BEEF-vdW on rev-vdW-DF2 geometries gives an ordered monolayer of the silanetriol C2H8O3Si (O-H* + R-Si(OH)3 → O-Si(OH)2R* + H2O, R = ethyl) on (0001)-oriented β-Si3N4 functionalized with OH (6.0 nm⁻²) and NH (6.0 nm⁻²) (packing density 2 molecules/nm², 1 per supercell) (remark: this kind of calculation missed its lab check; such changes were mostly too negative; the silanes aren't cross-linked) a surface-dipole contribution to the work function change on coating (vacuum-level step, no band bending) of -0.80 eV.